tetragonal B2AsN (space group No. 115); LDA; G_VRH: 189.9 GPa; E_Hill: 439.4 GPa; mixing energy relative to BAs and BN in the F-43m structure: 704.5 meV atom⁻¹; Poisson's ratio ν_H in the Hill approximation: 0.157; polycrystalline longitudinal sound velocity: 9.669 km s⁻¹; polycrystalline transverse sound velocity: 6.166 km s⁻¹